Simulation summary

In2PAs (P-4m2), -1.2% biaxial strain in the (001) plane
functional: DFT-PBEsol
elastic strain energy: 2.027 meV atom⁻¹
⟨σ_∥⟩ (tension positive): -1.020 GPa

Ti5HfCN5 (Cm), +1% uniaxial strain along [100]
functional: GFN1-xTB (tight binding)
elastic strain energy: 0.925 meV atom⁻¹
tension-positive uniaxial stress: 2.784 GPa

ordered Mg0.125Zn0.125Hg0.75Se0.125S0.125Te0.75 (R3m), (0001) in-plane biaxial strain of -1.5%
functional: DFT-PBEsol
elastic strain energy: 3.427 meV atom⁻¹
⟨σ_∥⟩ (tension positive): -1.175 GPa

Se5Te (C2), (010) plane strained biaxially by +3%, remaining dimensions unchanged
functional: SevenNet-l3i5+D3(BJ) (machine-learned potential)
elastic strain energy: 9.619 meV atom⁻¹
⟨σ_∥⟩ (tension positive): 1.772 GPa

Pd3Pt5Si8 (Pm), uniaxial strain ∥ [001]: -2%
functional: PET-OMAD-S (machine-learned potential)
elastic strain energy: 3.185 meV atom⁻¹
tension-positive uniaxial stress: -3.425 GPa

CoNiGe2 (Pmc21), -1% uniaxial strain along [010]
functional: MACE-MPA-0 (machine-learned potential)
elastic strain energy: 0.371 meV atom⁻¹
tension-positive uniaxial stress: -0.882 GPa

cubic perovskite MgKF3, (001) in-plane biaxial strain of +2.4%
functional: DFT-PBE
elastic strain energy: 5.275 meV atom⁻¹
⟨σ_∥⟩ (tension positive): 2.940 GPa

α-quartz SiO2, (0001) in-plane biaxial strain of +2.4%
functional: PET-OMAD-S+D3(BJ) (machine-learned potential)
elastic strain energy: 3.546 meV atom⁻¹
⟨σ_∥⟩ (tension positive): 1.875 GPa

delta′-Ti2N (I4_1/amd), (001) in-plane biaxial strain of -0.75%
functional: PET-OMat-S (machine-learned potential)
elastic strain energy: 2.132 meV atom⁻¹
⟨σ_∥⟩ (tension positive): -3.612 GPa

InGa3Se3S (P3m1), -0.8% biaxial strain in the (0001) plane
functional: SevenNet-l3i5+D3(BJ) (machine-learned potential)
elastic strain energy: 1.038 meV atom⁻¹
⟨σ_∥⟩ (tension positive): -0.840 GPa

BaMo6S8 (R-3), +0.8% biaxial strain in the (0001) plane
functional: PET-OMat-S (machine-learned potential)
elastic strain energy: 0.742 meV atom⁻¹
⟨σ_∥⟩ (tension positive): 0.716 GPa

hexagonal-diamond Ge (P6_3/mmc), (0001) in-plane biaxial strain of -2%
functional: PBE+rVV10L
elastic strain energy: 9.907 meV atom⁻¹
⟨σ_∥⟩ (tension positive): -3.409 GPa